r²SCAN run on Ge (space group I4/mmm) finished: mass density = 4.987 g/cm³, average nearest-neighbor distance = 2.446 angstrom, unit-cell parameter a = 6.945 angstrom, lattice constant c = 4.011 angstrom, average distance from the Ge site to its 4 nearest neighbors = 2.464 angstrom; vs expt.: Ge (fcc, Fd-3m): density = 5.32 g/cm³ (293 K)
HSE run on Mg5CaAs4 (space group P-3m1, trigonal), -3% biaxial strain parallel to (10-10) finished: average volume per atom = 21.4 Å³/atom
r²SCAN run on BaKSeCl (space group P4/mmm, tetragonal) finished: unit-cell parameter a = 4.607 angstrom, lattice constant c = 6.498 angstrom, mass density = 3.502 g/cm³, average nearest-neighbor distance = 3.249 angstrom
r2SCAN+D3(BJ) run on BiZnCsBr6 (space group P312, trigonal) (remark: doubtful) finished: electron band mass = 1.04 m_0
HSE run on AlCo2Si (space group Fm-3m, cubic) finished: B0 = 213 GPa
GGA-PBEsol run on Al2La2S (space group R-3m, rhombohedral) finished: formation energy = -1.14 eV/atom
r²SCAN run on Ge3Si2C (space group I-4m2), at 2.5 GPa finished: volume change = -2.319 %
Stillinger-Weber (force field) run on CdZn6Te7 (space group R3m) (remark: without LO-TO splitting) finished: highest Γ-point phonon frequency = 276 cm⁻¹